First-principles data

amorphous Al2O3 surface with an OH density of 7.2 nm⁻², full inhibitor layer of HCOOH (bound by HCOOH + OH* → CHO2* + H2O), 1.11 nm² surface unit cell, packing density 4.5 molecules/nm²; r2SCAN+rVV10 (remark: one patch of a glass that a learned potential made; sensitive to the site; the slab has a lower form); mean O-Al bond length to the surface: 1.92 angstrom; mean C-Al bond length to the surface: 2.37 angstrom; mean Bader charge of the largest adsorbed fragment of a molecule: -0.87 e; supercell dipole moment change from the uninhibited surface, positive when the positive end points to the vacuum: 0.00 e Å